Computed values

Within r2SCAN+U, Ca2NbMoO6 [P21/c] (at 600 K) is found to have a lattice contribution to the thermal conductivity along a within one grain of size 100 nm of 2.8 W m⁻¹ K⁻¹, a b-axis lattice thermal conductivity of a single 100 nm grain of 2.6 W m⁻¹ K⁻¹ and an intragrain lattice thermal conductivity along c for a grain size of 100 nm of 2.8 W m⁻¹ K⁻¹.

MgZnTe2 [R3m] was studied in r2SCAN+rVV10 and r2SCAN, where its wavenumber of the most intense Raman band equals 175 cm-1, its area fraction of the most intense Raman line in per cent equals 25, its scattering efficiency of the strongest Raman-active phonon equals 24 ×10⁻⁹ per cm per sr, its total Raman scattering efficiency S equals 93 ×10⁻⁹ per cm per sr and its average electronic dielectric constant equals 6.33.

BaAgBiS3 [P21/m] was studied in r2SCAN+rVV10, where its frequency of the highest phonon mode equals 270 cm-1, its highest zone-center longitudinal optical phonon frequency equals 270 cm-1, its mean phonon frequency equals 137 cm-1, its Debye temperature Θ_D based on the mean phonon frequency ⟨ω⟩ equals 264 K, its largest gap in the vibrational density of states (VDOS) equals 0 cm-1 and its ZPE equals 25.5 meV/atom.

ScRuSi [P-62m] was studied in r2SCAN, where its u_rms of Sc along c at 298 K equals 0.064 Å, its rms displacement of Sc perpendicular to c at 298 K equals 0.069 Å, its u_rms of Ru along c at 298 K equals 0.061 Å, its rms displacement of Ru perpendicular to c at 298 K equals 0.053 Å, its u_rms of Si along c at 298 K equals 0.076 Å and its rms displacement of Si perpendicular to c at 298 K equals 0.065 Å.

LaTeF [P63/mmc] was studied in r2SCAN, where its highest infrared-active longitudinal optical mode frequency equals 305 cm-1.

Within r2SCAN, Ho2Be2SiO7 [P-421m] (remark: 4f levels left out) is found to have a formation energy relative to the convex hull of 0.0 meV/atom and a density of 6.52 g/cc.

rhodium oxyhydroxide (RhO(OH)) [Pmn21] was studied in r2SCAN, where its root-mean-square displacement of rhodium atoms along a at 298 K equals 0.048 Å, its rms vibrational amplitude of Rh in the b direction at 298 K equals 0.049 Å, its u_rms of Rh along c at 298 K equals 0.050 Å, its root-mean-square displacement of oxygen atoms along a at 298 K equals 0.063 Å, its rms vibrational amplitude of O in the b direction at 298 K equals 0.063 Å and its u_rms of O along c at 298 K equals 0.063 Å.

Conduction-band electrons in marcasite-type osmium ditelluride was studied in r2SCAN + spin-orbit coupling (remark: The undoped crystal's own electrons and holes change the coefficient by 10 μV/K or more up to 10¹⁹ per cm³ at 900 K, and the second set's often at heavier doping and lower temperature too. Those values hang on the gap, and on giving electrons and holes the same relaxation time. r2SCAN usually makes a gap too narrow. HSE06 gives these bands a gap of 1.07 eV), where its maximum power factor divided by relaxation time at 300 K with a Seebeck coefficient magnitude of at least 100 μV/K equals 5.4 ×10¹⁰ W/(m K² s).